Simulation summary

formula  space group  system  functional  remark  result
4H-SiC  P63mc  carbon–silicon defect pair (C_{i}–Si_{C})  DFT-HSE06  Si_C–C_i(+2) has rearranged away from the named sites  net spin moment at charge +2 0 μB
alpha-Al2O3  -  lanthanum–carbon defect pair (La_{Al}–C_{Al})  DFT-HSE06  C_Al–La_Al(-5) can rearrange into a lower defect; C_Al–La_Al(-5) has rearranged away from the named sites; the host may rearrange around C_Al–La_Al(-5); C_Al–La_Al(-5) may not be converged  net spin moment at charge -5 0 μB
CdTe  -  vacancy–phosphorus defect pair (V_{Cd}–P_{Te})  DFT-HSE06  P_Te–v_Cd can rearrange into a lower defect  net spin moment at charge -2 1 μB
InP  -  carbon atom occupying a phosphorus lattice site (C_{P})  DFT-HSE06  -  net spin moment at charge -1 0 μB
monoclinic ZrO2  P21/c  magnesium–aluminum defect pair (Mg_{Zr}–Al_{Zr})  DFT-HSE06  the host may rearrange around Al_Zr–Mg_Zr(0)  net spin moment at charge 0 1 μB
anatase TiO2  I41/amd  Nb on Ti's site  DFT-HSE06  -  net spin moment at charge +1 0 μB
C  Fd-3m  Be on C's site next to a vacancy of C  DFT-HSE06  -  net spin moment at charge +1 1 μB; net spin moment at charge 0 0 μB; net spin moment at charge -1 1 μB; net spin moment at charge -2 2 μB
CuAu-type In0.5Ga0.5As  -  vacancy–zinc defect pair (V_{In}–Zn_{Ga}), ordered alloy phase  DFT-HSE06  Zn_Ga–v_In(0) can rearrange into a lower defect; the host may rearrange around Zn_Ga–v_In(0)  net spin moment at charge 0 0 μB
GaN  -  beryllium–boron defect pair (Be_{i}–B_{Ga})  DFT-HSE06  -  net spin moment at charge +2 0 μB; net spin moment at charge 0 0 μB
bixbyite In2O3  -  zinc–silicon defect pair (Zn_{In}–Si_{In})  DFT-HSE06  the host may rearrange around Si_In–Zn_In(+2)  net spin moment at charge +2 2 μB
HfSiO4  I41/amd  Y on Hf's site next to Y on Hf's site  DFT-HSE06  -  net spin moment at charge 0 2 μB; net spin moment at charge -1 1 μB; net spin moment at charge -2 0 μB
hexagonal La2O3  -  vacancy–vacancy defect pair (V_{O}–V_{O})  DFT-HSE06  v_O–v_O(+4) may not be converged  net spin moment at charge +4 0 μB
monoclinic ordered Hf0.5Zr0.5O2  Pc  tungsten–strontium defect pair (W_{Hf}–Sr_{Hf}), ordered alloy phase  DFT-HSE06  the host may rearrange around Sr_Hf–W_Hf(+2)  net spin moment at charge +2 0 μB
ZnO  -  hydrogen–fluorine defect pair (H_{i}–F_{O})  DFT-HSE06  F_O–H_i(+2) is lower with its parts further apart  net spin moment at charge +2 0 μB
α-quartz SiO2  P3221  B on Si's site next to Zr on Si's site  DFT-HSE06  the host may rearrange around B_Si–Zr_Si(+1)  net spin moment at charge +1 2 μB
h-BN  P63/mmc  Al on B's site next to N on B's site  DFT-HSE06  some electrons of Al_B–N_B(-2) may be the host's own; the host may rearrange around Al_B–N_B(-2)  net spin moment at charge -2 0 μB
diamond-cubic Ge  Fd-3m  C on Ge's site next to interstitial F  DFT-HSE06  -  net spin moment at charge +1 0 μB; net spin moment at charge -1 0 μB
monoclinic HfO2  -  calcium–carbon defect pair (Ca_{Hf}–C_{O})  DFT-HSE06  the host may rearrange around C_O–Ca_Hf(+4)  net spin moment at charge +4 0 μB
monoclinic Ga2O3  -  lithium–sulfur defect pair (Li_{i}–S_{O})  DFT-HSE06  -  net spin moment at charge +3 0 μB; net spin moment at charge +1 0 μB
Si  -  chromium–boron defect pair (Cr_{i}–B_{Si})  DFT-HSE06  -  net spin moment at charge +1 4 μB; net spin moment at charge 0 5 μB
orthorhombic Si2N2O  Cmc21  phosphorus–boron defect pair (P_{Si}–B_{Si})  DFT-HSE06  some electrons of B_Si–P_Si(-4) may be the host's own; B_Si–P_Si(-4) may not be converged; the host may rearrange around B_Si–P_Si(-4)  net spin moment at charge -4 0 μB
rhombohedral LaAlO3  R-3c  Mg on Al's site next to Mg on Al's site  DFT-HSE06  the host may rearrange around Mg_Al–Mg_Al(+1)  net spin moment at charge +1 1 μB
GaSb  -  zinc–zinc defect pair (Zn_{Ga}–Zn_{Ga})  DFT-HSE06  -  net spin moment at charge -2 0 μB
InGaZnO4  P2/m  Hf on In's site, an ordered alloy  DFT-HSE06  -  net spin moment at charge +1 0 μB